Crystal & Space group & Case & Theory & Theoretical band gap [eV] \\
\hline
Ge2P2Te5 & P-3m1 & on the lattice of Ge2As2Te5 & optB88-vdW & 0.26 \\